Task: estimate the Boltzmann equation in PET-MAD, on a structure that the potential relaxed and DFT didn't result for PdHfSe2S2 in P-3m1, No. 164 (temperature: 300).
Answer: relative coherence contribution to the lattice thermal conductivity at 300 K (BTE, machine-learned potential) 0.0 %, relative contribution of four-phonon processes to the scattering of heat-carrying modes at 300 K, from the Boltzmann transport equation with a machine-learned potential 8 % and MLIP-BTE mean free path Λ_50 at 50% thermal conductivity accumulation at 300 K 72.9 nm

Q: What does Boltzmann equation in PET-MAD, on a structure that the potential relaxed and DFT didn't give for Ba4AgPbP in I2_12_12_1, No. 24 (temperature: 300)?
A: The relative coherence contribution to the lattice thermal conductivity at 300 K (BTE, machine-learned potential) is 43 %, the relative contribution of four-phonon processes to the scattering of heat-carrying modes at 300 K, from the Boltzmann transport equation with a machine-learned potential is 17 % and the MLIP-BTE mean free path Λ_50 at 50% thermal conductivity accumulation at 300 K is 2.8 nm.

Task: estimate the Boltzmann equation in PET-MAD, on a structure that the potential relaxed and DFT didn't result for Cs2CaSnO4 in P2_1/m, No. 11 (temperature: 300).
Answer: relative coherence contribution to the lattice thermal conductivity at 300 K (BTE, machine-learned potential) 24 %, relative contribution of four-phonon processes to the scattering of heat-carrying modes at 300 K, from the Boltzmann transport equation with a machine-learned potential 11 % and MLIP-BTE mean free path Λ_50 at 50% thermal conductivity accumulation at 300 K 5.0 nm

Task: estimate the Boltzmann equation in PET-MAD, on a structure that the potential relaxed and DFT didn't result for KAgMgTe2 in P3m1 (temperature: 300).
Answer: relative coherence contribution to the lattice thermal conductivity at 300 K (BTE, machine-learned potential) 8 %, relative contribution of four-phonon processes to the scattering of heat-carrying modes at 300 K, from the Boltzmann transport equation with a machine-learned potential 20 % and MLIP-BTE mean free path Λ_50 at 50% thermal conductivity accumulation at 300 K 10.7 nm

Q: What does Boltzmann equation in PET-MAD, on a structure that the potential relaxed and DFT didn't give for magnesium peroxide (MgO2) in Pnnm, No. 58 (temperature: 300)?
A: The relative coherence contribution to the lattice thermal conductivity at 300 K (BTE, machine-learned potential) is 1 %, the relative contribution of four-phonon processes to the scattering of heat-carrying modes at 300 K, from the Boltzmann transport equation with a machine-learned potential is 8 % and the MLIP-BTE mean free path Λ_50 at 50% thermal conductivity accumulation at 300 K is 29.1 nm.

Q: What does Boltzmann equation in PET-MAD, on a structure that the potential relaxed and DFT didn't give for LiCdInF6 in P-31c, No. 163 (temperature: 300)?
A: The relative coherence contribution to the lattice thermal conductivity at 300 K (BTE, machine-learned potential) is 13 %, the relative contribution of four-phonon processes to the scattering of heat-carrying modes at 300 K, from the Boltzmann transport equation with a machine-learned potential is 9 % and the MLIP-BTE mean free path Λ_50 at 50% thermal conductivity accumulation at 300 K is 18.7 nm.

Q: What does Boltzmann equation in PET-MAD, on a structure that the potential relaxed and DFT didn't give for Cs2BaP6 in P6/mmm, No. 191 (temperature: 300)?
A: The relative coherence contribution to the lattice thermal conductivity at 300 K (BTE, machine-learned potential) is 10 %, the relative contribution of four-phonon processes to the scattering of heat-carrying modes at 300 K, from the Boltzmann transport equation with a machine-learned potential is 28 % and the MLIP-BTE mean free path Λ_50 at 50% thermal conductivity accumulation at 300 K is 9.5 nm.

Task: estimate the Boltzmann equation in PET-MAD, on a structure that the potential relaxed and DFT didn't result for Na2BaGeTe4 in I-42d (temperature: 300).
Answer: relative coherence contribution to the lattice thermal conductivity at 300 K (BTE, machine-learned potential) 22 %, relative contribution of four-phonon processes to the scattering of heat-carrying modes at 300 K, from the Boltzmann transport equation with a machine-learned potential 10 % and MLIP-BTE mean free path Λ_50 at 50% thermal conductivity accumulation at 300 K 11.3 nm

Task: estimate the Boltzmann equation in PET-OMat, on a structure that the potential relaxed and DFT didn't result for CsAg3Dy2S5 in Cmcm, No. 63 (temperature: 300).
Answer: relative coherence contribution to the lattice thermal conductivity at 300 K (BTE, machine-learned potential) 21 %, relative contribution of four-phonon processes to the scattering of heat-carrying modes at 300 K, from the Boltzmann transport equation with a machine-learned potential 15 % and MLIP-BTE mean free path Λ_50 at 50% thermal conductivity accumulation at 300 K 22.1 nm

Task: estimate the Boltzmann equation in PET-OMAD, on a structure that the potential relaxed and DFT didn't result for RbKPt3Se4 in Fmm2, No. 42 (temperature: 300).
Answer: relative coherence contribution to the lattice thermal conductivity at 300 K (BTE, machine-learned potential) 12 %, relative contribution of four-phonon processes to the scattering of heat-carrying modes at 300 K, from the Boltzmann transport equation with a machine-learned potential 22 % and MLIP-BTE mean free path Λ_50 at 50% thermal conductivity accumulation at 300 K 8.6 nm

Task: estimate the Boltzmann equation in PET-MAD, on a structure that the potential relaxed and DFT didn't result for K2Pd3Te4 in Fddd, No. 70 (temperature: 300).
Answer: relative coherence contribution to the lattice thermal conductivity at 300 K (BTE, machine-learned potential) 24 %, relative contribution of four-phonon processes to the scattering of heat-carrying modes at 300 K, from the Boltzmann transport equation with a machine-learned potential 17 % and MLIP-BTE mean free path Λ_50 at 50% thermal conductivity accumulation at 300 K 4.0 nm

Task: estimate the Boltzmann equation in PET-MAD, on a structure that the potential relaxed and DFT didn't result for La2PdThO6 in I4/mcm (temperature: 300).
Answer: relative coherence contribution to the lattice thermal conductivity at 300 K (BTE, machine-learned potential) 6 %, relative contribution of four-phonon processes to the scattering of heat-carrying modes at 300 K, from the Boltzmann transport equation with a machine-learned potential 8 % and MLIP-BTE mean free path Λ_50 at 50% thermal conductivity accumulation at 300 K 26.3 nm

Q: What does Boltzmann equation in PET-OMAD, on a structure that the potential relaxed and DFT didn't give for CsNbMoN4 in P6_3, No. 173 (temperature: 300)?
A: The relative coherence contribution to the lattice thermal conductivity at 300 K (BTE, machine-learned potential) is 25 %, the relative contribution of four-phonon processes to the scattering of heat-carrying modes at 300 K, from the Boltzmann transport equation with a machine-learned potential is 24 % and the MLIP-BTE mean free path Λ_50 at 50% thermal conductivity accumulation at 300 K is 2.4 nm.

Q: What does Boltzmann equation in PET-MAD, on a structure that the potential relaxed and DFT didn't give for AuBS2 in P42/m (temperature: 300)?
A: The relative coherence contribution to the lattice thermal conductivity at 300 K (BTE, machine-learned potential) is 1 %, the relative contribution of four-phonon processes to the scattering of heat-carrying modes at 300 K, from the Boltzmann transport equation with a machine-learned potential is 9 % and the MLIP-BTE mean free path Λ_50 at 50% thermal conductivity accumulation at 300 K is 45.2 nm.

Q: What does Boltzmann equation in PET-MAD, on a structure that the potential relaxed and DFT didn't give for MgPtO3 in R-3, No. 148 (temperature: 300, grain: 20)?
A: The relative coherence contribution to the lattice thermal conductivity at 300 K (BTE, machine-learned potential) is 1 %, the relative contribution of four-phonon processes to the scattering of heat-carrying modes at 300 K, from the Boltzmann transport equation with a machine-learned potential is 4 %, the MLIP-BTE mean free path Λ_50 at 50% thermal conductivity accumulation at 300 K is 61.0 nm and the direction-averaged κ_L for 20 nm grains at 300 K from the phonon BTE with an MLIP is 5.39 W m-1 K-1.

Q: What does Boltzmann equation in PET-OMat, on a structure that the potential relaxed and DFT didn't give for Sm2VPO8 in P2_1, No. 4 (temperature: 300)?
A: The relative coherence contribution to the lattice thermal conductivity at 300 K (BTE, machine-learned potential) is 24 %, the relative contribution of four-phonon processes to the scattering of heat-carrying modes at 300 K, from the Boltzmann transport equation with a machine-learned potential is 7 %, the MLIP-BTE mean free path Λ_50 at 50% thermal conductivity accumulation at 300 K is 9.7 nm, the aa component of the lattice thermal conductivity tensor at 300 K (phonon Boltzmann equation, ML interatomic potential) is 1.44 W m-1 K-1, the κ_L along b at 300 K (BTE, MLIP) is 1.87 W m-1 K-1 and the lattice contribution to the c-axis thermal conductivity at 300 K from Boltzmann transport theory with a machine learning potential (MLP) is 1.55 W m-1 K-1.

Q: What does Boltzmann equation in PET-MAD, on a structure that the potential relaxed and DFT didn't give for BaScSiP3 in Cmcm, No. 63 (temperature: 300)?
A: The relative coherence contribution to the lattice thermal conductivity at 300 K (BTE, machine-learned potential) is 3 %, the relative contribution of four-phonon processes to the scattering of heat-carrying modes at 300 K, from the Boltzmann transport equation with a machine-learned potential is 6 % and the MLIP-BTE mean free path Λ_50 at 50% thermal conductivity accumulation at 300 K is 20.3 nm.

Task: estimate the Boltzmann equation in PET-MAD, on a structure that the potential relaxed and DFT didn't result for SrZnO2 in Pnma (temperature: 300).
Answer: relative coherence contribution to the lattice thermal conductivity at 300 K (BTE, machine-learned potential) 7 %, relative contribution of four-phonon processes to the scattering of heat-carrying modes at 300 K, from the Boltzmann transport equation with a machine-learned potential 5 % and MLIP-BTE mean free path Λ_50 at 50% thermal conductivity accumulation at 300 K 19.3 nm

Q: What does Boltzmann equation in PET-MAD, on a structure that the potential relaxed and DFT didn't give for Cu2MgTiS4 in P-42m, No. 111 (temperature: 300)?
A: The relative coherence contribution to the lattice thermal conductivity at 300 K (BTE, machine-learned potential) is 2 %, the relative contribution of four-phonon processes to the scattering of heat-carrying modes at 300 K, from the Boltzmann transport equation with a machine-learned potential is 10 % and the MLIP-BTE mean free path Λ_50 at 50% thermal conductivity accumulation at 300 K is 99.5 nm.

Task: estimate the Boltzmann equation in PET-MAD, on a structure that the potential relaxed and DFT didn't result for CaSc2S4 in Pnma (temperature: 300).
Answer: relative coherence contribution to the lattice thermal conductivity at 300 K (BTE, machine-learned potential) 12 %, relative contribution of four-phonon processes to the scattering of heat-carrying modes at 300 K, from the Boltzmann transport equation with a machine-learned potential 9 % and MLIP-BTE mean free path Λ_50 at 50% thermal conductivity accumulation at 300 K 14.2 nm

Q: What does Boltzmann equation in PET-MAD, on a structure that the potential relaxed and DFT didn't give for LaSbS3 in Pna21 (temperature: 300)?
A: The relative coherence contribution to the lattice thermal conductivity at 300 K (BTE, machine-learned potential) is 14 %, the relative contribution of four-phonon processes to the scattering of heat-carrying modes at 300 K, from the Boltzmann transport equation with a machine-learned potential is 6 % and the MLIP-BTE mean free path Λ_50 at 50% thermal conductivity accumulation at 300 K is 16.7 nm.

Q: What does Boltzmann equation in PET-MAD, on a structure that the potential relaxed and DFT didn't give for MgCdC2O6 in P-1 (temperature: 300)?
A: The relative coherence contribution to the lattice thermal conductivity at 300 K (BTE, machine-learned potential) is 15 %, the relative contribution of four-phonon processes to the scattering of heat-carrying modes at 300 K, from the Boltzmann transport equation with a machine-learned potential is 8 % and the MLIP-BTE mean free path Λ_50 at 50% thermal conductivity accumulation at 300 K is 20.7 nm.

Task: estimate the Boltzmann equation in PET-MAD, on a structure that the potential relaxed and DFT didn't result for CsZn2Sb2 in C2/m, No. 12 (temperature: 300).
Answer: relative coherence contribution to the lattice thermal conductivity at 300 K (BTE, machine-learned potential) 14 %, relative contribution of four-phonon processes to the scattering of heat-carrying modes at 300 K, from the Boltzmann transport equation with a machine-learned potential 17 % and MLIP-BTE mean free path Λ_50 at 50% thermal conductivity accumulation at 300 K 7.2 nm

Task: estimate the Boltzmann equation in PET-MAD, on a structure that the potential relaxed and DFT didn't result for CsBaBi in Pnma (temperature: 300).
Answer: relative coherence contribution to the lattice thermal conductivity at 300 K (BTE, machine-learned potential) 7 %, relative contribution of four-phonon processes to the scattering of heat-carrying modes at 300 K, from the Boltzmann transport equation with a machine-learned potential 12 % and MLIP-BTE mean free path Λ_50 at 50% thermal conductivity accumulation at 300 K 18.1 nm